Within SevenNet-l3i5 (machine-learned potential), Ba₂ScBiO₆ (P4/mmm) (remark: without LO-TO splitting) is found to have a top optical phonon of 570 cm-1.
Mo2S3Se (P-3m1) (+2% biaxial strain in the (0001) plane) was studied in GFN1-xTB (tight binding) (remark: doubtful: it relaxed to a cell whose proportions differ from the given one's by over 8%), where its mean electron mass equals 0.85 m_e.
LiCaAlP₂ (Pmmm) was studied in DFT-LDA (remark: without LO-TO splitting), where its top optical phonon equals 488 cm-1.
Ge₃Si₅ (P3m1) was studied in DFT (PBEsol), where its volume equals 21 Å³/atom.
TiFeSb (F-43m) was studied in DFT (PBE) (remark: doubtful), where its net moment equals 0.3 μB/atom.
PbBi (P6̄m2) was studied in PBE+D3, where its volume equals 32 Å³/atom.
Within BLYP, HfNb2CN2 (P3m1) (+3% biaxial strain in the (0001) plane, other dimensions held) is found to have a calculated band gap of 0.0 eV.
Within PET-OMat-S (machine-learned potential), GaAl₂As₂Sb (P3m1) is found to have an energy of formation of -0.3 eV/atom.
Within DFT (PBEsol), Cd (R3̄m) is found to have a density of states within about 0.2 eV of the Fermi level of 0.359 states/eV per atom and an energy relative to the hcp structure of 16.45 meV/atom.
Within PBE+D3(BJ), SnSSe (P6₃mc) (cell parameters taken from WSSe) is found to have a lowest optical phonon at the zone centre (negative if imaginary) of 33.95 cm⁻¹.
Ag5CuSn2 (Immm) (+2.4% biaxial strain in the (010) plane) was studied in DFT (PBE), where its density of states within about 0.2 eV of the Fermi level equals 0.340 states/eV per atom, its energy relative to the unstrained cell equals 4.920 meV/atom and its mean in-plane stress, positive in tension equals 1.426 GPa.
Within DFT (PBEsol), Zn₆S₅Se (P3m1) is found to have a mean electron mass of 0.16 m_e.
Within DFT (PBEsol), θ-Al₂Cu (I4/mcm) (+3% (001) biaxial strain, out-of-plane dimension fixed) is found to have a mean distance to the nearest neighbour of 2.557 Å, a shortest distance from Al to its first shell of neighbours of 2.624 Å and a longest distance from Al to its first shell of neighbours of 3.293 Å.
Within DFT (PBEsol), CuAu-ordered GaInP₂ (biaxial ε∥ = +2.4%, (001) plane) is found to have a strain normal to the (001) plane of -2.444 %.
Within GFN1-xTB (tight binding), a sheet of ZrSSe (+1.5% biaxial strain in its plane) is found to have a mean electron mass of 1.18 m_e.
Within SevenNet-0 (machine-learned potential), TaRhCo₂ (P4/mmm) is found to have a lowest optical phonon at the zone centre (negative if imaginary) of 61.13 cm⁻¹.
Within r2SCAN meta-GGA, W₃MoSi₈ (P2/m) (biaxial ε∥ = +1.5%, (010) plane) is found to have a volume of 14 Å³/atom.
TiO₂ (P6₂22) (biaxial ε∥ = -4.5%, (112̄0) plane) was studied in SevenNet-0 (machine-learned potential), where its energy relative to the unstrained cell equals 19.00 meV/atom and its mean in-plane stress, positive in tension equals -3.394 GPa.
Within PET-OMat-S (machine-learned potential), MnNi₂ (P3̄m1) is found to have a bulk modulus of 178 GPa.
Within PBE0@PBE, SnGeO2 (Cm) is found to have a calculated smallest direct gap of 3.429 eV.
La₂GaAlO₆ (P4/mcc) was studied in PBE+D3(BJ) (remark: doubtful: it includes the strain energy of another functional's geometry), where its energy of formation equals -3.1 eV/atom.
Within DFT (PBE), Si2GeC (Cm) (+2% uniaxial strain along [010], other dimensions held) is found to have a density of states within about 0.2 eV of the Fermi level of 0.151 states/eV per atom.
Ge5SiN8 (R-3m) (+3% biaxial strain in the (0001) plane, other dimensions held) was studied in DFT (PBE), where its hole mass (harmonic mean over directions) equals 0.788 m_e and its mean in-plane stress, positive in tension equals 15.07 GPa.
Within DFT (PBE), AgCu₂Sn (Fm3̄m) (biaxial ε∥ = +3%, (111) plane) is found to have a volume of 17 Å³/atom.
CaSc2ZrO6 (R32) was studied in vdW-DF2, where its calculated smallest direct gap equals 3.188 eV.
Within PBE+U, ilmenite (TiFeO₃) is found to have a calculated gap between filled and empty bands at the mesh's k-points, which can be wider than the band gap (0 if under 0.1 eV) of 2.20 eV.
Ga₅NP₃As (Imm2) was studied in r²SCAN+D3(BJ), where its mean electron mass equals 0.13 m_e.
alpha-PbO2-type GeO₂ was studied in DFT (PBE), where its mean electron mass equals 0.22 m_e.
Within DFT (PBE), La₂CoNiSe₆ (R3̄) is found to have an energy of formation of -1.0 eV/atom.
TiC (Fm-3m) (on the lattice of HfC) was studied in RPBE+SOC, where its density of states within about 0.2 eV of the Fermi level equals 0.175 states/eV per atom and its mean Fermi velocity equals 5.300 10⁵ m/s.
FeNiHf₂O₆ (R3) was studied in DFT (PBEsol), where its calculated band gap equals 0.0 eV.
Within PET-OMat-S (machine-learned potential), Ba₂TiSnO₆ (Amm2) is found to have a volume of 14 Å³/atom.